First-principles data

The Ag_Si defect in zinc-blende SiC (3C polytype, charge +1, spin 1, about C3v symmetry, nucleus: C with 4 Si at 1.88 to 1.89 Å, 2.91 Å from the atom with the most spin, mean of 6 alike) was studied in PBEsol on HSE06 geometries, where its A_iso(¹³C) equals 6.23 MHz, its ¹³C anisotropic hyperfine parameter b (A∥ = a + 2b) equals 2.33 MHz and its Voronoi atomic spin population ρ equals 0.043 electrons.
Within PBEsol on HSE06 geometries, the Zn_C defect in cubic diamond (C) (charge +1, spin 3/2, about Td symmetry, nucleus: C with 4 C at 1.54 to 1.55 Å, 2.54 Å from the atom with the most spin, mean of 12 alike) is found to have an A_iso(¹³C) of 1.30 MHz, a ¹³C anisotropic hyperfine parameter b (A∥ = a + 2b) of -0.32 MHz and a Voronoi atomic spin population ρ of 0.011 electrons.